Simulation summary

Within r²SCAN-D4/SMD//B3LYP-D4, the aqueous cleavage of the Si-N bond of Si(OSi(OH)3)(OH)2-NHSiH3 (a cluster model of nitride with silica on it) by HF with HCl (3 further explicit waters, etchant at 1 mol/L, its parts already together, associative path) (remark: this method missed its lab check; the change with temperature is unreliable; ωB97M-V's Si-N barriers are far below those from measured etch rates) is found to have a lg(k/s⁻¹) per bond from Eyring theory at 80 °C and c(preassociated etchant) = 1 mol/L of 9.6.
Within r²SCAN+rVV10 on rev-vdW-DF2 geometries, an ordered monolayer of the phosphonic acid C12H27O3P (R-PO(OH)2 → RPO3H* + ½ H2, R = dodecyl) on unmodified ZrN (100) surface (remark: this kind of calculation missed its lab check) is found to have a packing density with the lowest energy per molecule among 3.18, 3.82 and 4.77 of 3.82 molecules/nm².
A surface W atom (bonded to H and 10 W, and to C of the adsorbate; level with the adsorbate-free surface's top heavy atom; one of 5 alike) beside the adsorbed product of the step AlMe* → Al* + Me* (earlier: AlMe3 monomer dissociates at its bond to Me, then the fragment gives Me to the face) on clean W(110) surface (surface coverage 0.88 nm⁻²) was studied in RPBE ΔSCF on r²SCAN+rVV10 geometries (remark: its lab check passed, but had no case like this; the product may have lower forms), where its W 4f7/2 core-level binding energy relative to EF (calibrated against one experimental peak) equals 31.23 eV and its W 4f7/2 BE shift from the substrate signal equals -0.16 eV.
The band of the Hf-O stretch of O bonded to Hf and Mo (mixed with the antisymmetric Hf-O stretch of O bonded to three Hf and Mo; Mo-O stretch of O bonded to three Hf and Mo; one mode per cell) at the reacting site before the step O-H* + O-MoO2Cl* → (O)2MoO2* + HCl (earlier: MoO2Cl2 binds at O-H and loses Cl as HCl) on hydroxylated monoclinic HfO2(-111), with 2.3 terminal OH and 2.3 bridging OH per nm² (1.3 nm² cell) was studied in r²SCAN+rVV10 (remark: other bonds also changed, which the equation doesn't show), where its mean bond length ⟨r⟩ of the stretching bonds equals 2.198 Å, its interatomic force constant along the bond axis, from the Cartesian Hessian equals 2.7 eV/Å² and its band composition (share of the assigned motion) equals 41 %.
Within PBEsol ΔSCF on r²SCAN+rVV10 geometries, a C atom (bonded to 3 H and C) of intact adsorbed EtSH on C-type (bixbyite) In2O3(111) without adsorbates (surface coverage 0.56 nm⁻²) (remark: not checked against measurements; at best metastable, as a reacted form is lower) is found to have an Eb(C 1s) − Eb(1s of C bonded to 3 H and C in gaseous EtSH) of -0.38 eV.
Within HSE06, an O vacancy with added NH near the interface of SiO2 on the polar faces of GaN (0.7 Å deep in a-SiO2 on Ga-face GaN (0001), interface 1) (remark: one site in one model; this method missed its lab check) is found to have an isotropic 14N hyperfine splitting constant of the atom bearing the most spin density, in the +1 charge state of 31.7 MHz.
An ordered monolayer of the phosphonic acid C18H39O3P (R-PO(OH)2 → RPO3* + H2, R = octadecyl) on unmodified NiAl (110) surface (Γ = 3.46 molecules nm⁻², 2/cell) was studied in optB88-vdW on rev-vdW-DF2 geometries (remark: this kind of calculation missed its lab check; such changes were mostly too negative; noisy by about 0.05 eV; the molecules pull a cation off the surface, and may etch it), where its overlayer-induced change in work function ΔW equals -1.69 eV.
Within a mean-field microkinetic model on optB88-vdW//rev-vdW-DF2 (worse than guessing on published processes), the three-pulse thermal ALD process for CoSi2 with CoH(PF3)4 first, SiH4 second and H2 third on Co- and Si-co-terminated CoSi2(110) (doses: 10 Pa for 2 s then 100 Pa for 10 s then 100 Pa for 10 s, with 5 s purges) (remark: this model missed its lab check; growth from the precursor alone may be false; some by-products' volatility is assumed; no growth of CoSi2; that may be false, as this functional puts deposition too far uphill; not yet steady) is found to have a net Co gain per ALD cycle at a substrate temperature of 400 °C of 0.060 atoms/nm² and a net Si gain per ALD cycle at a substrate temperature of 400 °C of 0.12 atoms/nm².
Within harmonic transition-state theory on optB88-vdW//rev-vdW-DF2, Rh(acac)(CO)2* → Rh(CO)2* + acac* on Rh(111) (acac: acetylacetonate) (remark: the same calculation in rev-vdW-DF2 missed its lab check on barriers; a ligand is bound by another atom than usual; the barrier may be too low, as DFT didn't follow the whole path; DFT didn't follow the whole path) is found to have a 300 °C reverse rate constant per site at unit coverages, log10(k/s⁻¹) of 8.4.
Within r²SCAN+rVV10, the band of the antisymmetric Ga-N stretch of N bonded to three Ga and Mo (the 3rd highest in wavenumber of 3 such; one mode per cell) at the reacting site after the step MoO2Cl2 → MoO2Cl* + Cl* on bare (10-10) surface of GaN (1.0 nm² supercell) (remark: the product may have lower forms) is found to have a harmonic vibrational wavenumber ν̃ of 497 cm-1.
An O atom (bonded to 3 In; 3.13 Å from the defect) at interstitial H (charge -1; as H on metal; nearest metals Zn at 1.7 Å, In at 1.9 Å, In at 3.1 Å, Zn at 3.2 Å and In at 3.2 Å) in amorphous indium gallium zinc oxide with an atomic ratio of In:Ga:Zn = 4:1:1 was studied in r2SCAN (remark: not checked against measurements; a learned potential made the glass; usually not the lowest form at this charge; without the cell's charged background, about 0.2 eV higher per unit of positive charge; with the core hole its sign may differ), where its O 1s binding energy shift in the initial-state approximation, relative to the O mean in the pristine film equals -0.07 eV and its ΔEB(O 1s, initial state) with respect to the same site in the defect-free cell equals 0.21 eV.
Within rev-vdW-DF2//r²SCAN+rVV10, the etch reaction 1/2 Cu2O(s) + HCl(g) + 2 PMe3(g) → CuCl(PMe3)2(g) + 0.5 H2O(g) of Cu2O(s) in Pn-3m (remark: only r2SCAN+rVV10 has a lab check's verdict) is found to have a net reaction energy per atom removed of -1.56 eV.
the gas-phase formation of SiHF3 and CH4 from SiHF2CH3 and HF by protonolysis was studied in transition-state theory with Eckart tunneling on ωB97M-V//ωB97X-D3(BJ) (remark: this method missed its lab check on rates), where its decadic logarithm of the fraction of reactive collisions in the infinite-pressure limit at 100 °C equals -22.4, its decadic logarithm of the fraction of reactive collisions in the infinite-pressure limit at 200 °C equals -18.7, its decadic logarithm of the fraction of reactive collisions in the infinite-pressure limit at 300 °C equals -16.2 and its decadic logarithm of the fraction of reactive collisions in the infinite-pressure limit at 400 °C equals -14.4.
Within DD-RSH-CAM, the point defect Pb_Cd in CdTe (remark: a further charge may be stable) is found to have a lowest stable charge state q of 0.00 e.
the reaction AlH3(N(CH3)3)* → AlH2(N(CH3)3)* + H* on Al/Ir-terminated IrAl(110) precovered with 2.9 CH2CHCH2 per nm² (1.02 nm² surface supercell) was studied in optB88-vdW//rev-vdW-DF2 (remark: the same calculation in rev-vdW-DF2 missed its lab check on clean surfaces' barriers; a bond is so stretched that an adsorbate may be little more than its pieces; only an estimate, as no saddle converged), where its activation energy from the adsorbed reactant equals 0.48 eV.
the deprotonation of [Sn(C2O4)(H2O)2] in water to give [Sn(C2O4)(OH)]⁻, H2O and H⁺ (ligand, in any protonation state: oxalate) was studied in ωB97M-V/C-PCM//B3LYP-D4 with no outer waters and a literature proton hydration energy (remark: the same calculation in ωB97M-V/SMD missed its lab check), where its acidity constant pK_a at 25 °C equals 0.5.
Within LC-ωPBE, a Si dangling bond back-bonded to three Si atoms near the HfO2/Si(001) interface (0.7 Å into the Si from interface 2, the lower (001) face of Si against HfO2, total charge 0, reaction: Si• + H2S → Si-SH + H) (remark: one path at one site in one model; a route with other bond changes is lower; the released atom ends up bonded, not free; not checked against measurements) is found to have a reverse reaction barrier of 0.83 eV.
An O atom (in CO; bonded to C) of the adsorbed product of the step Ru(dmbd)(CO)3 → Ru(dmbd)(CO)2* + CO* (dmbd = 2,3-dimethylbutadiene) on p(2×2)-O/Pt(111) (0.25 ML, fcc hollow) (surface coverage 0.94 nm⁻²) was studied in r²SCAN ΔSCF on r²SCAN+rVV10 geometries (remark: not checked against measurements; the program warned about the relaxation's electronic state; the product may have lower forms), where its vacuum-referenced O 1s BE shift (WF of the adsorbate-free surface added) from O bound to C in Ru(DMBD)(CO)3 vapor equals -0.50 eV, its initial-state part of the O 1s shift (relative to O bonded to C in gaseous Ru(dmbd)(CO)3, after adding the adsorbate-free surface's work function) equals 1.68 eV and its final-state (screening) part of the O 1s shift (relative to O bonded to C in gaseous Ru(dmbd)(CO)3, after adding the adsorbate-free surface's work function) equals -2.18 eV.
Within HISS, S_O–Sn_Si in α-quartz SiO2 in P3221 (total magnetization (μB): 1 for q = +3, 0 for q = +2, metastable minimum for q = +3) (remark: it has rearranged away from the named sites; one charge is never the lowest (negative U); an unsure charge correction; such values missed their lab check) is found to have a PL FWHM (0 K, electron capture, initial charge +3) of 0.60 eV.
Within rev-vdW-DF2, the band of the in-plane vibration of H bonded to three Ru (the higher in wavenumber of 2 such; 6 modes per cell) at the reacting site after the step SiH2* → SiH* + H* (earlier: SiH4 dissociates at its bond to H, then the fragment gives H to the face) on clean Ru(0001) surface (1.0 nm² supercell) (remark: not checked against measurements; one H had left the Si atom beforehand, which the equation doesn't show; the product may have lower forms) is found to have an IR intensity per cell with the field normal to the surface of 0.6 km/mol.
A Zn atom (bonded to 4 O; 3.50 Å from the defect) at an O vacancy (charge +2; the missing O was bonded to 1 Ga and 2 Zn; nearest metals Zn at 2.3 Å, Zn at 2.4 Å, Ga at 2.5 Å, Zn at 2.9 Å and Ga at 3.0 Å) in amorphous In-Ga-Zn oxide (In:Ga:Zn = 1:3:6) was studied in HSE06 on r²SCAN geometries (remark: such values missed their lab check; a learned potential made the glass), where its ⁶⁷Zn NQCC (C_Q) equals 27.9 MHz.
Within PBEsol, the step along [-12-10] (that of faces tilted towards (0001)) on the (10-11) surface of Co in P63/mmc (one-layer step derived from non-reconstructed vicinal (30-34), 14.5 Å terraces capped by a narrowly spaced plane pair, energetically preferred edge termination at the PBEsol level, its lowest-coordination site being Co with 7 nearest neighbors) (remark: such dipoles came out smaller than the few measured ones) is found to have a step dipole moment per repeat unit (positive when it reduces the work function) of 0.131 D.
Within PBEsol on HSE06 geometries, Al_Ge–Y_Ge in α-quartz GeO2 in P3121 (charge -1, spin 1/2, about C1 symmetry, nucleus: O with 1 Al at 1.72 Å and 1 Ge at 1.72 Å, 2.63 Å from the atom with the most spin) is found to have an a_iso(¹⁷O) of 0.04 MHz, a ¹⁷O dipolar hyperfine coupling T (A∥ = a_iso + 2T) of -11.8 MHz, an oxygen-17 quadrupole coupling constant (QCC) of -5.80 MHz and a site spin magnetisation (Voronoi-cell integration) of 0.073 electrons.
Within PBEsol on r²SCAN geometries, the point defect Pt_Ti in TiSi2 in Cmcm (chemical potentials bounded by the elemental phases or spontaneous vacancy formation, competing compounds not considered) (remark: not checked against measurements) is found to have a defect formation energy of dissolved Pt, Ti-rich chemical potentials, bulk Pt reference of 2.74 eV and a defect formation energy of dissolved Pt, Si-rich chemical potentials, bulk Pt reference of 0.72 eV.